Within GGA-PBEsol, a (11-20)-oriented CoRu4Mo surface in P-6m2, No. 187 (4.0 Å thick) is found to have a density of states within about 0.2 eV of the Fermi energy of 1.192 states/eV per atom, a spin polarization near EF of -5.00 % and a maximum spin magnetic moment on a single atom of 1.439 Bohr magnetons. Within r2SCAN+D3(BJ)+SOC, a (110)-oriented Ga3PdIr2 surface in P4/mmm, No. 123 (4.1 Å thick) is found to have a density of states within about 0.2 eV of the Fermi energy of 0.844 states/eV per atom. Within WC, a film with its surfaces parallel to the (110) planes of SnPtSc2 (film thickness ~9 Å, plane indexed on the ordered lattice, Hf replacing the outermost Sc atoms) is found to have a density of states within about 0.2 eV of the Fermi energy of 0.985 states/eV per atom. Within WC, a (110)-oriented ZnAgY4 surface in P4/mmm, No. 123 (5.0 Å thick) is found to have a density of states within about 0.2 eV of the Fermi energy of 1.310 states/eV per atom. a (111)-oriented In2Rh surface in Fm-3m, No. 225 (3.6 Å thick) was studied in WC+SOC (remark: doubtful), where its density of states within about 0.2 eV of the Fermi energy equals 0.639 states/eV per atom. Rh4Ru in R-3m, No. 166 was studied in HSE, where its density of states within about 0.2 eV of the Fermi energy equals 0.872 states/eV per atom. Within r²SCAN, a (11-20)-oriented In2VZr3C2 surface in P3m1, No. 156 (4.9 Å thick) is found to have a density of states within about 0.2 eV of the Fermi energy of 0.690 states/eV per atom. a (110)-oriented TaTiMg surface in P4/nmm, No. 129 (9.2 Å thick) was studied in MS0, where its density of states within about 0.2 eV of the Fermi energy equals 1.060 states/eV per atom. Within r2SCAN+rVV10, a (101)-oriented Zn2La3 surface in I4/mmm, No. 139 (3.7 Å thick) is found to have a density of states within about 0.2 eV of the Fermi energy of 1.421 states/eV per atom. The (010) surface of ScHf3Pt2 in Pmc21 (8.1 Å film) was studied in HSE, where its density of states within about 0.2 eV of the Fermi energy equals 0.701 states/eV per atom. The (100) surface of BaNbRhAs2 in I-4m2 (6.1 Å film) was studied in GGA-PBEsol, where its density of states within about 0.2 eV of the Fermi energy equals 0.620 states/eV per atom. Within mBEEF, Nb4W3Mo2 in P-3m1 is found to have a density of states within about 0.2 eV of the Fermi energy of 0.508 states/eV per atom.